[r²SCAN+rVV10 on r²SCAN geometries] tetragonal molybdenum disilicide (MoSi2) (I4/mmm, No. 139), brittle cleavage along a (001) sheet of Ni solutes occupying Mo lattice sites, C11b structure, 2.44 Ni per nm² or 1 per 4 primitive cells of the plane, neutral cell, cut between atomic planes 1.33 Å apart, with Si outermost on both sides (remark: not checked against measurements): change in the relaxed work of separation per Ni atom (its segregation energy from the crystal to the new surface, negative if it embrittles) = -2.19 eV, relative change in the relaxed work of separation (from the pure crystal's) = -15.6 %, relaxed work of separation (both faces together) = 4.62 J/m²